Within r2SCAN meta-GGA, orthorhombic SnInYLa (#38) is found to have an ε_2 at 0.5 eV excluding the intraband (Drude) term of 24, an ε_2 at 0.75 eV excluding the intraband (Drude) term of 18, an ε_2 at 1 eV excluding the intraband (Drude) term of 15, an ε_2 at 1.25 eV excluding the intraband (Drude) term of 13, an ε_2 at 1.5 eV excluding the intraband (Drude) term of 14 and an ε_2 at 2 eV excluding the intraband (Drude) term of 18. orthorhombic LiHF (#69) was studied in r2SCAN+rVV10, where its average Bader charge of Li equals 0.91 e, its average Bader charge of H equals 0.00 e and its average Bader charge of F equals -0.91 e. orthorhombic Sc4AsP2 (#63) was studied in r2SCAN meta-GGA (remark: metallic, and in good metals electrons carry most of the heat), where its B/G equals 1.77, its longitudinal sound velocity equals 6.56 km/s, its transverse elastic wave velocity v_t equals 3.72 km/s, its Debye velocity equals 4.14 km/s, its Debye temperature T_D equals 453 K and its theoretical minimum κ_L equals 1.1 W/mK. orthorhombic NiFe (#62) was studied in r2SCAN meta-GGA, where its minimum iron–nickel bond distance d_min equals 2.42 Å. orthorhombic SnLa2Sb (#63) was studied in r2SCAN+rVV10, where its formation enthalpy equals -1.22 eV atom⁻¹. Within r2SCAN meta-GGA, Heusler GaTaRu2 (#225) is found to have an average Bader charge of Ru of -0.90 e, an average Bader charge of Ta of 1.42 e and an average Bader charge of Ga of 0.37 e. Within r2SCAN meta-GGA, Sc6Pd5 (Cmmm) is found to have a reflection dip wavelength λ_dip of 450 nm and a dip reflectance of 23 %. Within r2SCAN meta-GGA, orthorhombic AlInCa3 (#63) is found to have a product of resistivity and electron mean free path along the least favourable axis of 18.9 ×10⁻¹⁶ Ω m². orthorhombic Sn3CaBa (#63) was studied in r2SCAN meta-GGA, where its modulus of the calcium nuclear quadrupole coupling e²Qq/h equals 0.045 MHz and its max. NQR freq. (Ca) equals 0.009 MHz. Y6BiSb3Se2 (C2/m) was studied in r2SCAN+rVV10, where its elastic tensor component C44 equals 71.9 GPa, its elastic tensor component C55 equals 35.7 GPa, its elastic tensor component C66 equals 32.3 GPa, its elastic tensor component C15 equals 18.8 GPa, its elastic tensor component C25 equals -9.7 GPa and its elastic tensor component C35 equals -8.1 GPa. Within r2SCAN meta-GGA, orthorhombic SnGaHf (#63) is found to have a lightness in the CIE L*a*b* color space of 80, a CIELAB a* of -1, a b* value of 2 and a C* of 2. Within HSE06 hybrid DFT, monoclinic KPdCmO3 (#12) is found to have a calculated bandgap of 2.28 eV. monoclinic CoMgCl4 (#10) was studied in r2SCAN+U+rVV10, where its in-plane electron effective mass equals 33 mₑ, its electron effective mass m_n* (density of states) equals 19 mₑ, its effective density of states in the conduction band at 300 K equals 2.1e+21 cm^-3, its ΔE to next CB (same spin) equals 0.61 eV, its effective mass of a hole (m*_h) equals 1.8 mₑ and its effective mass of holes within the layers equals 1.3 mₑ. Sc2ZrZn2 (P4/mbm) was studied in r2SCAN meta-GGA, where its 450 nm reflectance equals 42 %, its 550 nm reflectance equals 49 %, its 633 nm reflectance equals 59 % and its 650 nm reflectance equals 61 %. Within r2SCAN+U, rhombohedral ZrPu4O10 (#166) is found to have an E_hull of 29 meV atom⁻¹ and a crystal density of 10.64 g/cm³. Within r2SCAN meta-GGA, Ga3Al2P3S3 (Pmm2) is found to have a formation enthalpy of -0.81 eV atom⁻¹. orthorhombic NiSrAs2 (#63) was studied in r2SCAN meta-GGA, where its product of resistivity and electron mean free path along the least favourable axis equals 50.7 ×10⁻¹⁶ Ω m². monoclinic CaSiSe3 (#14) was studied in r2SCAN+rVV10, where its mean atomic volume equals 28.0 Å³/atom. Within r2SCAN meta-GGA, monoclinic MgCu2SiSe2S2 (#5) is found to have an electron effective mass of 0.23 mₑ. rhombohedral RbIrP2O8 (#148) was studied in r2SCAN meta-GGA, where its average Bader charge of Rb equals 0.92 e, its average Bader charge of Ir equals 2.21 e, its average Bader charge of P equals 3.86 e and its average Bader charge of O equals -1.36 e. Within HSE06 + spin-orbit coupling, AgCuCdSnSe4 (I-4) is found to have an electron effective mass of 0.09 mₑ. Within r2SCAN+U+rVV10, rhombohedral TiF (#166) is found to have an ε_2 at 0.5 eV excluding the intraband (Drude) term of 9.6, an ε_2 at 0.75 eV excluding the intraband (Drude) term of 6.7, an ε_2 at 1 eV excluding the intraband (Drude) term of 5.4, an ε_2 at 1.25 eV excluding the intraband (Drude) term of 4.8, an ε_2 at 1.5 eV excluding the intraband (Drude) term of 5.3 and an ε_2 at 2 eV excluding the intraband (Drude) term of 13. tetragonal WTiNa2O6 (#99) was studied in r2SCAN meta-GGA, where its average Bader charge of Na equals 0.90 e, its average Bader charge of Ti equals 2.34 e, its average Bader charge of W equals 3.15 e and its average Bader charge of O equals -1.22 e. Within r2SCAN meta-GGA, LaCu4P3 (P4/mmm) is found to have a modulus of rigidity of 45.5 GPa, a Young's modulus of elasticity of 120 GPa, a negative ratio of transverse to axial strain of 0.32, a crystal density of 6.39 g/cm³, a bulk modulus of 108 GPa and a universal anisotropy index A^U of 0.62.